Within GGA-PBEsol, CsRbLa2O4 (P-6m2, #187) is found to have an elastic Debye temperature of 287.0 K.
BaCu2InS4 (I222, #23) was studied in GGA-PBEsol, where its elastic Debye temperature equals 255.4 K.